Calculations on layered hexagonal (held flat) Al0.75Sc0.25N with B on 8.33% of the cation sites (clamped to the wurtzite phase's (0001) plane at +1% biaxial strain, one quasi-random Al32Sc12B4N48 cell) with r²SCAN (remark: not checked against measurements) yield an energy relative to the wurtzite film of 182.2 meV per formula unit.
Calculations on In-doped layered hexagonal AlN (33.3% of cation sites, layers held flat) (epitaxially strained to the (0001) plane of the wurtzite phase at +2% biaxial strain, single Al32In16N48 SQS) with HSE06 on r2SCAN+rVV10 geometries (remark: not checked against measurements) yield an energy relative to the wurtzite film of 393.3 meV per formula unit.
With HSE06 on r2SCAN+rVV10 geometries, we obtain for layered hexagonal (held flat) GaN with Sc on 41.7% of the cation sites (clamped to the wurtzite phase's (0001) plane at +3% biaxial strain, one quasi-random Ga28Sc20N48 cell) (remark: not checked against measurements) an energy relative to the wurtzite film of 127.6 meV per formula unit.
With GGA-PBEsol, we obtain for Mg-doped layered hexagonal ZnO (16.7% of cation sites, layers held flat) (epitaxially strained to the (0001) plane of the wurtzite phase at +1% biaxial strain, single Zn40Mg8O48 SQS) (remark: not checked against measurements) an energy relative to the wurtzite film of 173.6 meV per formula unit.